Relaxed structures from a DFT study of La on Mg's site in MgZnSe2 (P-4m2)

They can include metastable forms and reference structures, such as a clean host or a free molecule. Learned potentials proposed many of the starting structures, and made any amorphous part.

A periodic cell (LaMg11Se24Zn12, charge +1), relaxed in r2SCAN+rVV10:
48
Lattice="-4.0806 -8.1612 -5.8158 4.0806 -8.1612 5.8158 -8.1612 4.0806 5.8158" pbc="T T T"
La -4.067 -8.162 -5.783
Zn -6.187 -6.079 -2.825
Se -2.04 -8.158 -1.554
Se -2.029 -12.298 -1.5
Se -6.116 -8.163 -1.538
Se -6.085 -4.034 -1.501
Se -2.006 -4.022 -1.486
Mg -8.148 -8.163 -0.005
Mg -4.069 -8.135 -0.026
Mg -8.075 -4.063 0.034
Mg -4.054 -4.076 0.018
Se -4.05 -10.182 1.463
Se -0.032 -10.171 1.497
Se -0.047 -6.151 1.503
Se -8.165 -6.122 1.518
Se -4.092 -6.119 1.514
Se -8.163 -2.022 1.535
Se -4.078 -2.034 1.53
Se 0.014 -14.038 1.71
Se 0.003 -2.285 1.715
Zn -6.079 -10.136 2.81
Zn -2.055 -10.189 2.894
Zn -6.118 -6.119 2.897
Zn -2.07 -6.124 2.902
Zn -6.115 -2.048 2.909
Zn -10.122 -6.169 2.983
Zn -2.118 -2.097 2.994
Zn -10.119 -1.985 2.995
Se -5.889 -12.242 4.118
Se 1.836 -8.165 4.13
Se -6.136 -8.168 4.268
Se -2.108 -8.162 4.269
Se -6.127 -4.085 4.276
Se -2.076 -4.129 4.333
Se -6.101 0.001 4.281
Mg -4.114 -8.158 5.808
Mg -0.101 -8.189 5.792
Mg -8.153 -8.087 5.796
Mg -8.166 -4.078 5.784
Mg -4.117 -4.095 5.827
Mg -0.01 -4.086 5.806
Mg -8.125 -0.075 5.801
Se 0.05 -6.151 7.293
Se -4.079 -6.131 7.347
Se -4.085 -2.043 7.332
Zn -6.154 -6.178 8.639
Zn -1.992 -6.193 8.638
Zn -6.159 -1.989 8.633

A periodic cell (LaMg11Se24Zn12, charge -1), relaxed in r2SCAN+rVV10:
48
Lattice="-4.0806 -8.1612 -5.8158 4.0806 -8.1612 5.8158 -8.1612 4.0806 5.8158" pbc="T T T"
La -4.053 -8.045 -5.603
Zn -6.25 -5.964 -2.797
Se -1.999 -12.321 -1.494
Se -6.081 -8.115 -1.527
Se -2.049 -4.107 -1.534
Se -1.961 -8.221 -1.42
Se -6.272 -3.99 -1.356
Mg -4.043 -12.241 0.011
Mg -8.09 -8.102 0.025
Mg -4.033 -8.107 -0.013
Mg -4.059 -4.028 -0.046
Mg -0.002 -12.156 0.05
Mg -8.401 -3.97 0.17
Se -4.06 -10.165 1.491
Se -0.047 -10.138 1.545
Se -4.056 -6.071 1.519
Se -0.011 -6.063 1.483
Se -3.96 -2.005 1.544
Se -8.057 -6.123 1.589
Se -7.894 -1.917 1.616
Se 0.066 -2.295 1.748
Se -0.073 -13.9 1.86
Zn -10.076 -3.136 2.104
Zn -6.102 -10.154 2.837
Zn 1.982 -10.325 2.939
Zn -2.024 -6.094 2.882
Zn -2.067 -10.214 2.959
Zn -10.061 -6.143 3.009
Zn -6.041 -6.12 2.953
Zn -2.013 -2.062 3
Zn -5.939 -1.955 2.972
Se -6.041 -12.273 4.041
Se 1.876 -8.151 4.123
Se -6.12 -8.191 4.331
Se -2.092 -8.118 4.263
Se -6.052 -4.054 4.31
Se -2.029 -4.105 4.351
Se -6.059 0.081 4.364
Mg -8.212 0.011 5.735
Mg -0.06 -8.182 5.768
Mg -8.084 -4.045 5.839
Mg -4.069 -8.168 5.854
Mg -4.062 -4.083 5.859
Se 0.004 -6.151 7.295
Se -4.149 -6.114 7.337
Se -4.081 -2.004 7.318
Zn -2.065 -6.201 8.605
Zn -6.154 -2.015 8.648

A periodic cell (LaMg11Se24Zn12, atomic moments summing to 0.4 μB), relaxed in r2SCAN+rVV10:
48
Lattice="-4.0806 -8.1612 -5.8158 4.0806 -8.1612 5.8158 -8.1612 4.0806 5.8158" pbc="T T T"
La -4.012 -8.152 -5.295
Zn -6.247 -6.013 -2.814
Se -6.074 -8.151 -1.581
Se -2.037 -8.163 -1.576
Se -1.963 -12.31 -1.481
Se -2.005 -4.01 -1.459
Se -6.232 -4.009 -1.406
Mg -8.124 -8.148 -0.055
Mg -4.054 -12.245 -0.021
Mg -4.053 -8.151 -0.023
Mg -8.345 -4.063 0.049
Mg -4.1 -4.069 -0.005
Se -4.042 -10.192 1.481
Se -0.018 -10.139 1.524
Se 0.014 -6.181 1.511
Se -8.092 -6.143 1.51
Se -4.03 -6.118 1.503
Se -8.148 -2.018 1.543
Se -4.06 -2.023 1.511
Se -0.026 -13.827 1.843
Se 0.04 -2.48 1.823
Zn -6.102 -10.19 2.812
Zn -2.048 -10.209 2.923
Zn -6.055 -6.129 2.885
Zn -2.011 -6.137 2.906
Zn -6.092 -2.033 2.877
Zn -10.058 -6.19 2.952
Zn -2.11 -2.115 2.967
Zn -10.117 -1.966 2.967
Se -6.129 -12.247 4.129
Se 2.088 -8.155 4.201
Se -6.08 -8.185 4.25
Se -2.003 -8.167 4.291
Se -6.115 -4.083 4.257
Se -6.091 0.019 4.254
Se -2.071 -4.142 4.35
Mg -4.049 -8.187 5.783
Mg 0.081 -8.166 5.765
Mg -8.085 -8.052 5.795
Mg -8.158 -4.083 5.77
Mg -4.119 -4.105 5.829
Mg -8.103 -0.104 5.784
Se -4.117 -6.162 7.303
Se 0.007 -6.135 7.302
Se -4.071 -2.018 7.275
Zn -2.059 -6.141 8.625
Zn -6.131 -6.128 8.687
Zn -6.09 -2.034 8.665

A periodic cell (LaMg11Se24Zn12, charge +1), relaxed in r2SCAN+rVV10 with forces of up to 0.14 eV/Å left:
48
Lattice="-4.0806 -8.1612 -5.8158 4.0806 -8.1612 5.8158 -8.1612 4.0806 5.8158" pbc="T T T"
Zn -6.145 -5.957 -2.804
Se -6.002 -8.174 -1.672
Se -2.005 -8.179 -1.567
Se -2.002 -12.316 -1.482
Se -1.987 -3.986 -1.487
Se -6.225 -3.975 -1.446
Mg -8.048 -8.162 -0.085
Mg -4.067 -12.246 0.006
Mg -4.039 -8.194 -0.018
Mg -8.313 -4.048 0.03
Mg -4.086 -4.046 -0.045
La -0.596 0 0.502
Se -0.037 -6.152 1.442
Se -4.074 -6.106 1.434
Se -3.937 -1.973 1.445
Se -4.17 -10.222 1.531
Se -0.069 -10.154 1.487
Se -8.111 -6.139 1.47
Se -8.106 -2.006 1.535
Se 0.139 -2.423 1.729
Se 0.091 -13.905 1.78
Zn -6.076 -6.106 2.842
Zn -2.062 -6.132 2.824
Zn -6.009 -2.016 2.838
Zn -2.11 -10.189 2.864
Zn -6.201 -10.23 2.958
Zn -10.009 -6.195 2.987
Zn -2.002 -2.215 2.973
Zn -10.035 -1.976 3.024
Se 1.763 -8.114 4.073
Se -6.125 -8.131 4.245
Se -2.189 -8.144 4.218
Se -6.076 -4.06 4.209
Se -6.021 0.005 4.232
Se -2.056 -4.186 4.334
Se -6.367 -12.227 4.423
Mg -0.216 -8.096 5.73
Mg -8.111 -4.085 5.744
Mg -8.059 -0.09 5.72
Mg -8.115 -8.066 5.775
Mg -4.145 -8.132 5.827
Mg -4.112 -4.084 5.818
Se -4.081 -2.014 7.29
Se -4.088 -6.1 7.356
Se 0.03 -6.118 7.362
Zn -6.177 -6.142 8.631
Zn -6.152 -1.957 8.579
Zn -2.071 -6.059 8.776

A periodic cell (LaMg11Se24Zn12, atomic moments summing to 0.5 μB), relaxed in r2SCAN+rVV10:
48
Lattice="-4.0806 -8.1612 -5.8158 4.0806 -8.1612 5.8158 -8.1612 4.0806 5.8158" pbc="T T T"
La -4.117 -8.157 -5.721
Zn -6.193 -6.081 -2.85
Se -2.015 -12.306 -1.511
Se -6.117 -8.159 -1.535
Se -2.023 -8.162 -1.542
Se -6.126 -4.04 -1.491
Se -2.005 -4.024 -1.491
Mg -4.064 -8.138 -0.033
Mg -8.161 -4.064 0.011
Mg -4.065 -4.07 -0.003
Se -4.057 -10.189 1.451
Se -0.058 -10.196 1.475
Se -8.147 -6.118 1.507
Se -4.078 -6.113 1.499
Se -0.053 -6.136 1.479
Se -8.154 -2.031 1.522
Se -4.073 -2.03 1.512
Se 0.018 -14.018 1.75
Se 0.027 -2.3 1.742
Zn -6.099 -10.155 2.8
Zn -2.066 -10.204 2.89
Zn -6.105 -6.121 2.885
Zn -2.062 -6.121 2.895
Zn -6.108 -2.049 2.89
Zn -10.101 -6.163 2.976
Zn -2.103 -2.081 2.962
Zn -10.106 -1.998 2.985
Se -5.958 -12.25 4.094
Se 1.843 -8.175 4.066
Se -6.136 -8.176 4.251
Se -2.096 -8.167 4.261
Se -6.124 -4.089 4.27
Se -2.072 -4.122 4.322
Se -6.107 -0.001 4.27
Mg -4.115 -8.178 5.788
Mg -0.053 -8.192 5.76
Mg -8.146 -8.128 5.792
Mg -8.155 -4.085 5.791
Mg -4.113 -4.104 5.817
Mg 0.001 -4.096 5.793
Mg -8.126 -0.041 5.797
Mg -4.075 0.008 5.798
Se -4.099 -6.152 7.313
Se 0.038 -6.163 7.277
Se -4.095 -2.04 7.298
Zn -6.169 -6.195 8.616
Zn -2.014 -6.19 8.62
Zn -6.162 -1.993 8.62

A periodic cell (LaMg11Se24Zn12, charge -1), relaxed in r2SCAN+rVV10:
48
Lattice="-4.0806 -8.1612 -5.8158 4.0806 -8.1612 5.8158 -8.1612 4.0806 5.8158" pbc="T T T"
La -4.117 -8.136 -5.502
Zn -6.297 -5.963 -2.801
Se -2.001 -12.273 -1.472
Se -6.111 -8.125 -1.544
Se -2.085 -4.08 -1.536
Se -1.999 -8.191 -1.413
Se -6.311 -3.993 -1.36
Mg -0.084 -4.119 -0.091
Mg -4.094 -4.018 -0.052
Mg -4.064 -12.225 0.01
Mg -8.126 -8.088 0.009
Mg -4.074 -8.1 -0.005
Mg -0.002 -12.183 0.064
Mg -8.441 -3.97 0.153
Se -4.099 -10.158 1.498
Se -4.076 -6.058 1.516
Se -0.027 -6.099 1.486
Se -3.98 -1.99 1.528
Se -0.068 -10.153 1.56
Se -8.077 -6.111 1.574
Se -7.937 -1.908 1.596
Se 0.045 -2.394 1.792
Se -0.114 -13.919 1.863
Zn -10.103 -3.116 2.094
Zn -6.139 -10.152 2.849
Zn -6.061 -6.104 2.944
Zn -2.04 -6.096 2.88
Zn 1.952 -10.264 2.971
Zn -2.1 -10.222 2.951
Zn -10.075 -6.095 3.001
Zn -2.051 -2.094 3.014
Zn -5.974 -1.946 2.953
Se -6.123 -12.255 4.079
Se 1.884 -8.09 4.134
Se -6.137 -8.171 4.319
Se -2.106 -8.125 4.258
Se -6.089 -4.038 4.3
Se -6.098 0.084 4.347
Se -2.075 -4.125 4.375
Mg -4.092 -8.152 5.839
Mg -0.071 -8.153 5.758
Mg -8.117 -4.073 5.842
Mg -4.114 -4.069 5.873
Se -4.192 -6.113 7.338
Se -0.053 -6.137 7.304
Se -4.109 -1.979 7.31
Zn -2.118 -6.169 8.616
Zn -6.166 -1.947 8.657

A periodic cell (LaMg11Se24Zn12, atomic moments summing to 0.5 μB), relaxed in r2SCAN+rVV10 with forces of up to 0.29 eV/Å left:
48
Lattice="-4.0806 -8.1612 -5.8158 4.0806 -8.1612 5.8158 -8.1612 4.0806 5.8158" pbc="T T T"
La -4.049 -8.156 -5.515
Zn -6.223 -6.069 -2.829
Se -2.005 -12.305 -1.507
Se -6.115 -8.16 -1.532
Se -2.03 -8.15 -1.543
Se -6.163 -4.033 -1.463
Se -2.016 -4.015 -1.484
Mg -8.152 -8.14 -0.014
Mg -4.066 -8.13 -0.022
Mg -8.236 -4.059 0.007
Mg -4.082 -4.063 0.007
Se -4.043 -10.184 1.458
Se -0.055 -10.169 1.497
Se -8.131 -6.113 1.519
Se -4.069 -6.107 1.515
Se -0.052 -6.15 1.498
Se -8.149 -2.029 1.531
Se -4.082 -2.021 1.521
Se -0.002 -13.901 1.817
Se 0.026 -2.404 1.808
Zn -6.101 -10.163 2.776
Zn -2.063 -10.205 2.908
Zn -6.097 -6.126 2.892
Zn -2.056 -6.117 2.911
Zn -6.112 -2.042 2.898
Zn -10.084 -6.159 2.974
Zn -2.124 -2.092 2.967
Zn -10.099 -1.982 2.974
Se -6.005 -12.258 4.057
Se 1.946 -8.169 4.087
Se -6.122 -8.192 4.249
Se -2.061 -8.166 4.271
Se -6.121 -4.088 4.275
Se -2.072 -4.121 4.34
Se -6.107 0.016 4.275
Mg 0.009 -8.191 5.746
Mg -4.093 -8.186 5.784
Mg -8.135 -8.083 5.794
Mg -8.157 -4.079 5.791
Mg -4.113 -4.101 5.83
Mg 0.009 -4.09 5.801
Mg -8.131 -0.073 5.798
Se -4.108 -6.16 7.304
Se 0.04 -6.163 7.274
Se -4.1 -2.027 7.294
Zn -6.161 -6.179 8.619
Zn -2.018 -6.196 8.593
Zn -6.157 -1.998 8.619

A periodic cell (LaMg23Se48Zn24, charge +1), relaxed in r2SCAN+rVV10:
96
Lattice="0 8.1612 11.6317 8.1612 -12.2419 0 8.1612 12.2419 0" pbc="T T T"
Mg 4.085 -4.084 0.003
Mg 12.237 -4.087 0
Mg 4.178 0.001 0.009
Mg 12.141 0.001 0.006
La 8.164 12.249 0.039
Se 8.164 -6.054 1.545
Se 4.083 -2.041 1.523
Se 8.162 -2.021 1.528
Se 12.241 -2.041 1.522
Se 4.088 2.043 1.522
Se 8.168 2.018 1.515
Se 12.248 2.042 1.518
Se 8.163 6.044 1.534
Se 4.087 6.118 1.523
Se 12.244 6.118 1.519
Se 8.167 -9.936 1.691
Se 8.159 9.945 1.694
Zn 6.112 -6.098 2.901
Zn 10.214 -6.099 2.905
Zn 6.128 -2.036 2.91
Zn 10.195 -2.035 2.91
Zn 6.139 2.028 2.899
Zn 10.195 2.035 2.899
Zn 6.119 6.093 2.906
Zn 10.209 6.094 2.902
Zn 2.123 2.102 2.982
Zn 14.215 2.103 2.982
Zn 6.04 10.14 2.99
Zn 10.279 10.143 2.987
Se 6.117 -4.068 4.29
Se 10.205 -4.068 4.293
Se 2.027 0.006 4.261
Se 6.119 -0.001 4.286
Se 10.209 0.003 4.281
Se 14.306 0.006 4.26
Se 2.069 4.131 4.332
Se 6.128 4.054 4.281
Se 10.193 4.06 4.283
Se 14.269 4.132 4.329
Se 6.097 8.106 4.33
Se 10.218 8.107 4.326
Mg 8.158 -4.075 5.801
Mg 4.069 0.03 5.786
Mg 8.165 0.005 5.797
Mg 12.259 0.029 5.779
Mg 0.006 4.085 5.821
Mg 4.119 4.064 5.824
Mg 8.16 4.062 5.811
Mg 12.21 4.062 5.813
Mg 4.058 8.15 5.836
Mg 8.157 8.148 5.826
Mg 12.258 8.152 5.827
Mg 8.165 12.257 5.815
Se 8.161 -6.112 7.342
Se 8.162 -2.034 7.331
Se 8.163 2.027 7.341
Se 12.243 2.033 7.342
Se 4.12 6.098 7.332
Se 8.168 6.1 7.335
Se 12.209 6.097 7.317
Se 4.117 10.235 7.294
Se 8.162 10.21 7.316
Se 12.209 10.231 7.292
Se 8.162 14.291 7.342
Se 4.082 2.034 7.35
Zn 6.082 -1.961 8.637
Zn 10.242 -1.957 8.637
Zn 14.246 6.038 8.649
Zn 6.124 2.046 8.717
Zn 10.201 2.048 8.712
Zn 2.076 6.045 8.653
Zn 6.144 6.106 8.733
Zn 10.192 6.11 8.725
Zn 6.133 10.216 8.703
Zn 10.193 10.215 8.703
Zn 6.119 14.273 8.715
Zn 10.202 14.275 8.72
Se 2.253 8.17 9.947
Se 14.067 8.164 9.943
Se 6.122 0.003 10.106
Se 10.205 0.006 10.103
Se 2.041 4.075 10.112
Se 6.122 4.073 10.116
Se 10.204 4.076 10.109
Se 14.287 4.07 10.112
Se 6.158 8.167 10.075
Se 10.164 8.169 10.073
Se 6.118 12.24 10.1
Se 10.204 12.24 10.098
Mg 8.165 0.13 11.611
Mg 8.165 4.12 11.629
Mg 8.162 8.158 11.624
Mg 4.086 12.245 11.628
Mg 8.161 12.198 11.613
Mg 12.235 12.246 11.625
Mg 8.165 16.195 11.622

A periodic cell (LaMg23Se48Zn24, charge -1), relaxed in r2SCAN+rVV10:
96
Lattice="0 8.1612 11.6317 8.1612 -12.2419 0 8.1612 12.2419 0" pbc="T T T"
Mg 8.115 -8.044 0.023
Mg 4.075 -4.118 0.009
Mg 12.23 -4.081 0.021
Mg 8.142 -4.043 0.022
Mg 4.097 4.106 0.036
Mg 3.877 0.043 0.121
La 8.214 12.226 0.182
Se 4.13 -2.111 1.546
Se 8.172 -2.016 1.542
Se 12.234 -2.025 1.53
Se 8.234 2.002 1.522
Se 12.203 2.03 1.513
Se 4.31 2.136 1.546
Se 12.217 6.087 1.541
Se 8.151 -6.033 1.572
Se 8.141 6.006 1.555
Se 4.052 6.152 1.558
Se 8.087 -9.871 1.73
Se 8.13 9.823 1.747
Zn 2.17 0.884 2.048
Zn 6.102 -6.117 2.928
Zn 6.141 -2.049 2.931
Zn 10.197 -2.042 2.93
Zn 10.212 2.02 2.928
Zn 6.244 2.078 2.938
Zn 14.19 2.132 2.935
Zn 6.086 6.082 2.927
Zn 10.182 6.068 2.936
Zn 10.187 -6.183 3.016
Zn 6.039 10.124 3.008
Zn 10.282 10.17 2.979
Se 14.292 0.013 4.25
Se 2.046 4.014 4.226
Se 6.109 -4.08 4.323
Se 10.185 -4.06 4.311
Se 6.144 0.007 4.293
Se 10.217 -0.006 4.311
Se 10.174 4.037 4.32
Se 6.153 4.083 4.345
Se 10.199 8.076 4.335
Se 14.214 4.124 4.361
Se 6.061 8.096 4.368
Se 10.21 12.165 4.377
Mg 0.066 4.077 5.716
Mg 4.011 4.059 5.726
Mg 8.152 -4.089 5.833
Mg 4.096 0.027 5.808
Mg 8.163 0.01 5.816
Mg 12.278 0.018 5.795
Mg 8.146 8.142 5.832
Mg 12.228 8.139 5.84
Mg 8.152 12.232 5.82
Mg 8.155 4.092 5.871
Mg 12.187 4.074 5.857
Mg 4.021 8.129 5.873
Se 8.109 -6.164 7.309
Se 8.132 -2.025 7.335
Se 4.078 2.062 7.331
Se 4.104 6.045 7.305
Se 4.101 10.23 7.308
Se 12.188 10.218 7.31
Se 8.155 14.301 7.312
Se 8.169 2.035 7.364
Se 12.227 2.026 7.359
Se 8.122 6.126 7.383
Se 12.171 6.103 7.363
Se 8.1 10.185 7.352
Zn 2.034 6.022 8.591
Zn 6.06 -1.986 8.664
Zn 10.213 -1.987 8.65
Zn 6.103 2.063 8.706
Zn 14.236 6.08 8.68
Zn 10.158 10.203 8.696
Zn 6.134 14.281 8.701
Zn 10.191 14.269 8.694
Zn 10.197 2.012 8.759
Zn 6.072 6.134 8.759
Zn 10.151 6.118 8.754
Zn 6.084 10.155 8.774
Se 2.144 8.118 9.841
Se 14.073 8.174 9.962
Se 6.098 0.023 10.088
Se 10.188 -0.024 10.146
Se 2.029 4.065 10.102
Se 6.113 4.078 10.12
Se 10.186 4.072 10.129
Se 14.268 4.073 10.111
Se 10.095 8.169 10.103
Se 10.182 12.236 10.09
Se 6.109 12.251 10.085
Se 5.99 8.134 10.163
Mg 8.053 8.152 11.627
Mg 12.127 8.163 11.611
Mg 8.137 12.174 11.617
Mg 12.221 12.233 11.622
Mg 8.148 16.157 11.62

A periodic cell (LaMg23Se48Zn24, atomic moments summing to 0.5 μB), relaxed in r2SCAN+rVV10:
96
Lattice="0 8.1612 11.6317 8.1612 -12.2419 0 8.1612 12.2419 0" pbc="T T T"
Mg 4.061 -4.093 0.002
Mg 12.226 -4.093 0.003
Mg 8.141 -4.021 0.003
Mg 3.935 0.007 0.043
Mg 4.073 4.097 0.004
Mg 12.221 4.096 0
La 8.271 12.241 0.469
Se 4.091 -2.063 1.53
Se 8.153 -2 1.531
Se 12.219 -2.044 1.516
Se 8.154 2.013 1.53
Se 12.198 2.047 1.514
Se 4.098 2.07 1.533
Se 4.068 6.125 1.542
Se 12.219 6.122 1.539
Se 8.143 -6.013 1.561
Se 8.143 6.015 1.556
Se 8.114 -9.747 1.793
Se 8.12 9.747 1.795
Zn 6.091 -6.087 2.927
Zn 10.193 -6.091 2.932
Zn 6.123 -2.034 2.913
Zn 10.186 -2.024 2.902
Zn 6.127 2.045 2.912
Zn 10.172 2.039 2.918
Zn 6.101 6.094 2.93
Zn 10.187 6.098 2.932
Zn 2.114 2.117 2.96
Zn 14.144 2.14 2.99
Zn 5.998 10.101 3.005
Zn 10.277 10.123 2.971
Se 1.995 -0.001 4.25
Se 14.303 0.003 4.239
Se 6.102 -4.058 4.311
Se 10.192 -4.049 4.305
Se 6.095 0.009 4.29
Se 10.2 0.006 4.293
Se 6.118 4.064 4.315
Se 10.169 4.063 4.314
Se 2.065 4.141 4.355
Se 14.194 4.155 4.374
Se 6.059 8.084 4.381
Se 10.221 8.1 4.364
Mg 8.146 -4.072 5.815
Mg 4.041 0 5.793
Mg 8.142 0.025 5.792
Mg 12.26 0.021 5.783
Mg 8.14 4.088 5.847
Mg 16.294 4.075 5.805
Mg 8.147 8.149 5.842
Mg 8.149 12.23 5.825
Mg 4.103 4.081 5.852
Mg 12.162 4.096 5.88
Mg 4.021 8.148 5.881
Mg 12.259 8.147 5.87
Se 8.126 -6.125 7.324
Se 8.13 -2.011 7.311
Se 4.074 2.023 7.339
Se 12.227 2.024 7.348
Se 4.093 10.244 7.321
Se 12.209 10.221 7.339
Se 8.151 14.279 7.333
Se 8.155 2.037 7.351
Se 4.08 6.1 7.375
Se 8.13 6.119 7.377
Se 12.203 6.122 7.393
Se 8.134 10.197 7.353
Zn 10.188 -1.985 8.643
Zn 6.1 -2.016 8.696
Zn 6.112 2.048 8.718
Zn 10.192 2.044 8.734
Zn 2.008 6.081 8.679
Zn 14.27 6.104 8.717
Zn 6.097 10.184 8.748
Zn 10.181 10.198 8.729
Zn 6.112 14.271 8.713
Zn 10.197 14.275 8.712
Zn 6.097 6.142 8.769
Zn 10.161 6.128 8.755
Se 2.068 8.178 9.944
Se 6.104 0.013 10.105
Se 10.194 0.004 10.105
Se 2.022 4.068 10.105
Se 6.101 4.079 10.117
Se 10.184 4.08 10.123
Se 14.266 4.062 10.106
Se 10.175 8.17 10.127
Se 14.281 8.172 10.066
Se 6.103 12.24 10.105
Se 10.187 12.24 10.103
Se 6.029 8.169 10.158
Mg 8.146 0.179 11.599
Mg 8.108 8.169 11.617
Mg 12.239 8.164 11.611
Mg 8.147 12.186 11.622
Mg 8.142 16.147 11.6

A periodic cell (LaMg11Se24Zn12, charge +1), relaxed in HSE06:
48
Lattice="-4.0806 -8.1612 -5.8158 4.0806 -8.1612 5.8158 -8.1612 4.0806 5.8158" pbc="T T T"
La -4.067 -8.162 -5.783
Zn -6.187 -6.079 -2.823
Se -2.03 -12.298 -1.495
Se -6.116 -8.163 -1.533
Se -2.041 -8.159 -1.549
Se -6.084 -4.034 -1.496
Se -2.006 -4.022 -1.48
Mg -8.147 -8.163 -0.006
Mg -4.07 -8.135 -0.025
Mg -8.074 -4.063 0.034
Mg -4.054 -4.076 0.018
Se -4.049 -10.182 1.458
Se -0.034 -10.171 1.493
Se -0.048 -6.151 1.499
Se -8.166 -6.123 1.513
Se -4.091 -6.119 1.509
Se -8.164 -2.022 1.529
Se -4.077 -2.034 1.524
Se 0.012 -14.038 1.706
Se 0.001 -2.285 1.71
Zn -6.078 -10.135 2.809
Zn -2.056 -10.189 2.896
Zn -6.117 -6.118 2.896
Zn -2.07 -6.124 2.904
Zn -6.115 -2.047 2.907
Zn -10.122 -6.169 2.983
Zn -2.119 -2.097 2.996
Zn -10.119 -1.985 2.995
Se -5.888 -12.242 4.123
Se 1.835 -8.165 4.135
Se -6.135 -8.167 4.273
Se -2.107 -8.163 4.274
Se -6.127 -4.084 4.28
Se -2.075 -4.129 4.338
Se -6.1 0.002 4.285
Mg -4.113 -8.159 5.808
Mg -0.102 -8.189 5.792
Mg -8.153 -8.087 5.796
Mg -8.166 -4.078 5.784
Mg -4.115 -4.095 5.827
Mg -0.011 -4.086 5.806
Mg -8.125 -0.075 5.801
Se 0.05 -6.152 7.288
Se -4.08 -6.131 7.341
Se -4.085 -2.043 7.327
Zn -6.154 -6.178 8.638
Zn -1.991 -6.192 8.637
Zn -6.16 -1.989 8.632

A periodic cell (LaMg11Se24Zn12, charge -1), relaxed in HSE06 with forces of up to 0.15 eV/Å left:
48
Lattice="-4.0806 -8.1612 -5.8158 4.0806 -8.1612 5.8158 -8.1612 4.0806 5.8158" pbc="T T T"
La -4.025 -8.084 -5.59
Zn -6.256 -5.97 -2.798
Se -2.067 -4.133 -1.551
Se -1.994 -12.281 -1.485
Se -6.089 -8.117 -1.52
Se -1.97 -8.203 -1.404
Se -6.275 -3.998 -1.354
Mg -0.075 -4.099 -0.095
Mg -4.058 -4.027 -0.052
Mg -4.036 -12.238 0.02
Mg -8.101 -8.097 0.025
Mg -4.043 -8.097 -0.003
Mg 0.001 -12.174 0.051
Mg -8.411 -3.972 0.165
Se -4.063 -10.16 1.48
Se -4.055 -6.062 1.517
Se -0.008 -6.081 1.476
Se -3.95 -2.008 1.529
Se -0.034 -10.16 1.556
Se -8.054 -6.114 1.573
Se -7.89 -1.903 1.592
Se -0.082 -13.923 1.833
Se 0.07 -2.33 1.751
Zn -10.061 -3.088 2.125
Zn -6.1 -10.147 2.834
Zn -2.072 -10.229 2.948
Zn -2.017 -6.092 2.884
Zn 1.983 -10.298 2.963
Zn -10.053 -6.111 3.005
Zn -6.042 -6.116 2.954
Zn -2.016 -2.07 3.014
Zn -5.937 -1.968 2.97
Se -6.03 -12.265 4.043
Se 1.896 -8.116 4.134
Se -6.118 -8.184 4.329
Se -2.074 -8.13 4.258
Se -6.057 -4.055 4.319
Se -2.031 -4.112 4.37
Se -6.073 0.069 4.363
Mg -4.069 -8.164 5.831
Mg -0.046 -8.176 5.765
Mg -8.087 -4.066 5.849
Mg -4.07 -4.082 5.869
Se -0.015 -6.156 7.298
Se -4.156 -6.131 7.332
Se -4.081 -1.998 7.306
Zn -2.077 -6.201 8.609
Zn -6.145 -1.975 8.654

A periodic cell (LaMg11Se24Zn12, net moment 1 μB), relaxed in HSE06 with forces of up to 0.11 eV/Å left:
48
Lattice="-4.0806 -8.1612 -5.8158 4.0806 -8.1612 5.8158 -8.1612 4.0806 5.8158" pbc="T T T"
La -4.022 -8.132 -5.344
Zn -6.266 -6.012 -2.803
Se -6.088 -8.155 -1.574
Se -2.048 -8.158 -1.58
Se -1.983 -12.31 -1.49
Se -2.028 -4.012 -1.47
Se -6.26 -4.009 -1.405
Mg -4.063 -8.155 -0.029
Mg -8.392 -4.06 0.049
Mg -4.121 -4.076 -0.019
Se -4.058 -10.2 1.466
Se -0.032 -10.138 1.51
Se -0.003 -6.167 1.489
Se -8.111 -6.143 1.494
Se -4.048 -6.122 1.489
Se -8.144 -2.015 1.524
Se -4.061 -2.028 1.489
Se -0.044 -13.84 1.834
Se 0.031 -2.438 1.796
Zn -6.126 -10.2 2.791
Zn -2.062 -10.215 2.915
Zn -6.076 -6.137 2.873
Zn -2.026 -6.131 2.892
Zn -10.119 -1.967 2.946
Zn -6.09 -2.036 2.87
Zn -10.065 -6.188 2.954
Zn -2.117 -2.113 2.964
Se -6.138 -12.27 4.092
Se -6.105 -8.198 4.243
Se 2.081 -8.154 4.183
Se -6.13 -4.09 4.25
Se -2.008 -8.165 4.278
Se -2.075 -4.139 4.343
Se -6.106 0.014 4.252
Mg 0.078 -8.175 5.743
Mg -4.064 -8.196 5.755
Mg -8.106 -8.054 5.791
Mg -8.169 -4.078 5.761
Mg -4.132 -4.109 5.81
Mg 0.017 -4.091 5.79
Mg -8.124 -0.086 5.771
Mg -4.059 0.015 5.752
Se -4.092 -2.025 7.247
Se -4.133 -6.171 7.267
Se 0.008 -6.146 7.28
Zn -2.07 -6.169 8.588
Zn -6.108 -2.033 8.647
Zn -6.139 -6.131 8.671
